HSE06 hybrid DFT predicts that C9H13N3O3 (P-1) has a computed band-gap energy of 3.51 eV.
r²SCAN+rVV10 gives Rb2PuO2Br4 (C2/m, No. 12) a computed band-gap energy of 1.08 eV.
HSE06 hybrid DFT gives FrAg2AuS2 (C2/m, No. 12) a computed band-gap energy of 2.57 eV.
HSE06 hybrid DFT gives K2HgCdBr6 (R3, No. 146) a computed band-gap energy of 1.77 eV.
HSE06 hybrid DFT gives C8H12N6NiO6 (P2_1/c, No. 14) a computed band-gap energy of 5.22 eV.
HSE06 hybrid DFT gives C13H10Cl2N2PdS (P-1, No. 2) a computed band-gap energy of 2.29 eV.
HSE06 hybrid DFT predicts that NaBa2AgO4 (P4/mmm, No. 123) has a computed band-gap energy of 2.38 eV.
HSE06 hybrid DFT gives Tl3IrF6 (Immm, No. 71) a computed band-gap energy of 3.35 eV.